Q: What does r²SCAN on HSE06 geometries give for the complex formed by a carbon dopant on a boron site and a carbon dopant on a boron site in zinc-blende boron nitride (charge -1, spin 1/2, about C1 symmetry, nucleus: B with 4 N at 1.47 to 1.58 Å, 2.86 Å from the atom with the most spin) (remark: this charge is never the stable one; in a test radical the isotropic part was over 25% off the all-electron value)?
A: The isotropic ¹¹B hyperfine coupling a is -9.54 MHz and the axial ¹¹B hyperfine coupling b (A∥ = a + 2b) is 1.47 MHz.